First-principles data

Q: What does hybrid DFT (HSE06) give for the Au_Hf defect in monoclinic hafnium oxide (net spin 1 μB at charge +2 and 0 μB at charge +1) (remark: the host itself traps this carrier about as well)?
A: The transition level above valence band (+2/+1) is 0.26 eV and the transition level below conduction band (+2/+1) is 5.46 eV.

Q: What does hybrid DFT (HSE06) give for freestanding monolayer 2H-MoS2 under 4% biaxial tension with one S vacancy (remark: the carrier is lower when delocalised; such values missed their lab check)?
A: The transition level above valence band (+1/0) is -0.34 eV, the transition level below conduction band (+1/0) is 1.63 eV and the transition level relative to the vacuum level (+1/0) is -6.50 eV.

Q: What does hybrid DFT (HSE06) give for Mg on Si's site next to a vacancy of N in beta-Si3N4 in P63/m (in its lowest form at each charge) (remark: not checked against measurements)?
A: The transition level above valence band (+1/-1) is 1.30 eV, the pressure coefficient of the transition level's height above the valence band (+1/-1) is -24 meV/GPa and the pressure coefficient of the transition level's depth below the conduction band (+1/-1) is 38 meV/GPa.

Q: What does hybrid DFT (HSE06) give for the Ge_Al-C_N complex in wurtzite aluminum nitride (in its lowest form at each charge) (remark: not checked against measurements)?
A: The transition level above valence band (0/-2) is 5.39 eV, the pressure coefficient of the transition level's height above the valence band (0/-2) is 26 meV/GPa and the pressure coefficient of the transition level's depth below the conduction band (0/-2) is 18 meV/GPa.